First-principles data

1. the gas-phase dissociative ionization e⁻ + Htriaz → (CH3)2CHNN⁺ (as loosely held pieces) + NHiPr + 2 e⁻, parent molecule: 1,3-diisopropyltriazene: PBE0-D3(BJ)//ωB97X-D3(BJ) minimum energy thermochemically required for the reaction at 0 K 8.62 eV
2. monoclinic HfO2 (space group P21/c, monoclinic), ruthenium-on-hafnium substitution, spin-3/2 center with charge +1 and roughly C1 symmetry: DD-PBE0 on HSE06 geometries summed spin population Σρ(Hf) 0.03 electrons, summed spin population Σρ(O) 0.83 electrons, summed spin population Σρ(Ru) 2.14 electrons
3. bare Co(0001) slab, bis(ethylcyclopentadienyl)ruthenium adsorbed on a full inhibitor layer of aniline (bound by aniline → C6H6N* + ½ H2; 2.0 per nm²), less one molecule per cell,, 1.47 nm² of surface per supercell: r²SCAN+rVV10 (remark: not checked against measurements) molecular adsorption energy (negative if bound) -1.24 eV
4. bare (111) face of Pt, one impact of a neutral 4 eV Xe atom, angle to normal: 45°, impact parameters: 0.44 Å and 1.89 Å (two top-layer Pt atoms), slab temperature: 0 K, depth origin: topmost host atom, positive downward: r²SCAN molecular dynamics (remark: one trajectory, not a mean) rise in potential energy 431.4 fs into the simulation 0.63 eV
5. BN (space group F-43m, cubic), (111) intrinsic stacking fault, electron concentration 10×10²⁰ cm⁻³: r2SCAN meta-GGA (remark: not checked against measurements) planar fault energy 268 mJ/m²
6. interstitial H in a stack of monoclinic HfO2(010) between W(110) electrodes with 5.6 more O per nm², 1.3 Å from the outermost electrode layer at interface 1, areal density 9.4×10¹³ cm⁻²: LAK (remark: one site in one model; only its sign was checked against measurements) ΔSBH for electrons (positive = increase in effective work function) -0.02 eV
7. amorphous Ga-Zn oxide (Ga:Zn = 1:5), Zn atom (bonded to 4 O at 1.93 to 2.04 Å) (the lower in coupling of 2 such), defect-free, quenched sample 2: r2SCAN meta-GGA (remark: such values missed their lab check; a learned potential made the glass) ⁶⁷Zn quadrupole coupling C_Q (eQV_zz/h) 9.6 MHz, asymmetry parameter η of the electric field gradient tensor 0.25
8. SiO2 on Si0.75Ge0.25(001) strained to Si, O atom (bonded to 2 Si at 1.61 Å with an angle of 149°; 3.2 Å from the defect's centre; 0.8 Å into the amorphous SiO2 from the interface) at a Si dangling bond (backed by two Si and one Ge, a model of the Pb1 centre) (charge 0; spin moment 1 μB; 1.0 Å into the Si0.75Ge0.25 from the interface) in a stack: HSE06 ΔSCF (remark: atoms' shifts narrowly missed their lab check; one small model of the interface; the alloy is an ordered stand-in; the mean of any spin-split line) EB − ⟨EB⟩ for O 1s (average taken inside the amorphous SiO2 without the defect) -0.69 eV
9. missing oxygen atom in amorphous Ga-Zn oxide with an Ga-to-Zn atomic ratio of 1:1, 162-atom supercell, sample 8: r2SCAN meta-GGA (remark: a learned potential made the glass; not checked against measurements; the RPA puts such levels lower in energy) defect level +2/0 below EC (positive = below the CBM), with each charge state at its minimum-energy site -0.40 eV
10. aqueous In-As scission with HF as the etching species (In(OH)2(H2O)-AsH2 cluster for InAs), 3 added explicit waters, c(etchant) = 1 mol/L, via initial addition of the new group to the metal: PBE0-D3(BJ)/SMD//B3LYP-D4 (remark: this method missed its lab check; the metal has fewer neighbors than in many solids, so may react far more easily than its film; the metal may hold too few waters; ωB97M-V's barriers on metals are below measured ones) ΔG‡ at 25 °C (maximum rise in G from the reactants or any prior on- or off-path minimum) 95.6 kJ/mol, log10 of the pseudo-first-order Eyring rate constant per bond in s⁻¹ at 25 °C and 1 mol/L etchant -4.0
11. BI3* → BI2* + I* on Mo(110) already carrying 23.2 × 10¹⁴ B adatoms/cm², slab area 1.12 × 10⁻¹⁴ cm² per cell: rev-vdW-DF2 (remark: not checked against measurements; an adsorbed state may be short-lived) ΔE_rxn (species adsorbed separately) -0.66 eV
12. the gas-phase ion-pair formation e⁻ + Ru(CO)3(py) → Ru(CO)2(py)⁻ + CO⁺ + e⁻, py: pyridine: B2GP-PLYP-D3(BJ)//ωB97X-D3(BJ) (remark: not checked against measurements) minimum energy thermochemically required for the reaction at 0 K 14.68 eV
13. single-silanol-terminated (101) surface of α-cristobalite SiO2 with a hydroxyl density of 4.9 nm⁻², etch step (*O)2Si(OH)2 + H2O(g) + NH3(g) → (*O)Si(OH)3 + *OH + NH3(g) (H2O breaking the Si-O back bond, with NH3 as the proton's relay; once the site has reacted with 1 H2O), simulation box with 1.63 nm² in-plane area: RPBE//r²SCAN+rVV10 (remark: r2SCAN+rVV10 missed its lab check on barriers; a higher saddle may lie on the way; the saddle covers only a later part of the step; the saddle covers only part of the step) transition-state energy relative to the adsorbed products 0.58 eV
14. gas-phase reaction ReO3(NH2) → ReO3 + NH2: ωB97M(2)//PBE0-D3(BJ) (remark: not checked against measurements) bond dissociation enthalpy at 298 K 388.8 kJ/mol
15. TaN (space group P-6m2, hexagonal), WC structure, sheared on (0001) along [1-100] with a constant superimposed hydrostatic tensile stress of 2 GPa, otherwise relaxed, stress and strain measured from the prestressed state: r2SCAN meta-GGA relative change in shear-plane spacing at 15.8% shear strain 1.1 %, relative change in shear-plane spacing at 17.5% shear strain 1.2 %, relative change in shear-plane spacing at 21% shear strain 1.5 %
16. Cu(111) (clean surface), N atom (bonded to N and C, and to Cu of the surface) of intact adsorbed benzotriazole, at a coverage of 1.14/nm²: r²SCAN on r²SCAN+rVV10 geometries Bader effective charge of nitrogen in the ground state -0.67 e, Q_Bader of N (final state, incl. core-hole charge) -0.85 e, adsorbate's uptake of Bader electrons in response to core ionisation (overstates the charge transfer) 0.98
17. uncovered Ru(0001) compared with hydroxyl-covered monoclinic ZrO2(-111), bridging OH density 4.5 nm⁻², initial uptake of bis(ethylcyclopentadienyl)ruthenium after the inhibitor acetic acid (100 Pa; a layer with a one-molecule gap in each cell wherever it stays), precursor pressure of 10 Pa: transition-state theory on optB88-vdW//r²SCAN+rVV10 (no better than guessing on published processes) (remark: r2SCAN+rVV10 missed its lab check on sticking probabilities; first steps on ideal surfaces, not a film's selectivity; this approach missed its lab check on selectivity; uptake on Ru(0001) is rough; uptake on ZrO2 may be too low) log10 of the uptake selectivity for Ru(0001) over ZrO2 (ratio of rates) at 250 °C 12.9, log10 of the uptake selectivity for Ru(0001) over ZrO2 (ratio of rates) at 350 °C 10.9
18. amorphous In-Ga-Zn oxide (In:Ga:Zn = 1:1:4), Zn atom (bonded to 4 O; 3.46 Å from the defect) at interstitial H (charge -1; as a hydroxyl; nearest metals Ga at 2.5 Å, Zn at 2.6 Å, Zn at 2.6 Å, In at 2.6 Å and Zn at 2.7 Å): HSE06 on r²SCAN geometries (remark: such values missed their lab check; a learned potential made the glass; it may ionize in a larger cell; metals trap two of the electrons, and in HSE06 such forms are almost never as stable as charge +1; the sign means little, as η is near 1) ⁶⁷Zn quadrupole coupling C_Q (eQV_zz/h) -18.3 MHz
19. 4H-SiC, hydrogen in an interstitial position adjacent to a chlorine-on-carbon substitution, 4H polytype, charge +1, spin 1/2, on the quasi-cubic site of C, about C1 symmetry, nucleus: Si with 3 C at 1.83 Å, 1 Cl at 2.51 Å and 2 Si at 2.61 to 2.62 Å, with the most spin: r²SCAN on HSE06 geometries (remark: the isotropic part lacks core polarization) ²⁹Si Fermi contact term -160 MHz, A_dip(²⁹Si) (A∥ = A_iso + 2A_dip) -49.3 MHz
20. anti-aligned SnSe2 bilayer in the AbC AcB registry, at 4 GPa vertical pressure, sites listed from the bottom up, capitals for anions: DFT-LDA (remark: not checked against measurements) interlayer spacing d (between the facing atomic planes) 2.368 angstrom, dipole potential step (upper vacuum relative to lower vacuum) 64.3 mV, in-plane rigid-layer mode frequency 31.7 cm-1, ω_LBM (rigid layers) 52.0 cm-1, V_top − V_bottom (mean electrostatic potential at each layer's atoms) 72.4 mV
21. reaction Ti(C6H6)2* → Ti(C6H6)* + C6H6* on Al-terminated γ-TiAl(110): harmonic transition-state theory on RPBE//rev-vdW-DF2 (remark: may include the slab's own magnetism; the saddle is mainly another motion than the bond's breaking; the reactant is unbound in this method, so this means little) log10(kf/s⁻¹) at 200 °C -1.0, log10(kf/s⁻¹) at 300 °C 1.3, log10(kf/s⁻¹) at 400 °C 3.0
22. gaseous TiClBr3⁺, doublet, cation of: tribromochlorotitanium: ωB97X-D3(BJ) net Hirshfeld charge on the Ti atom 0.46 e, net Hirshfeld charge on the Cl atom 0.03 e, minimum Hirshfeld charge on a single Br atom 0.09 e, highest q_Hirshfeld among the Br atoms 0.21 e, net Hirshfeld spin population at the Ti site -0.03, net Hirshfeld spin population at the Cl site 0.01
23. TaO2⁻(g) → TaO(g) + O⁻(g): ωB97M-V//ωB97X-D3(BJ) (remark: not checked against measurements) dissociation energy D_0 7.34 eV
24. amorphous In-Ga-O with In:Ga = 1:1, In atom (bonded to 5 O and 1 H; to 6 O without the defect; 2.01 Å from the defect) at an O vacancy holding one H (charge +1; as H on metal; the missing O was bonded to 1 In and 2 Ga; nearest metals Ga at 1.7 Å, In at 2.2 Å, Ga at 2.8 Å, In at 3.4 Å and Ga at 3.6 Å): LAK on r²SCAN geometries (remark: such values missed their lab check, which had only other elements; a learned potential made the glass; includes a lasting rearrangement of the glass) ¹¹⁵In quadrupolar coupling constant C_Q -195 MHz